First-principles data

* diffusive transport of gold in the bulk of copper: DFT (PBEsol) (remark: the same calculation in r2SCAN missed its lab check) relative energy of substitutional Au, referenced to the most stable Au state there 0.00 eV, relative stability of the Au_Cu–V_Cu pair (energy above the most stable Au state there) 1.10 eV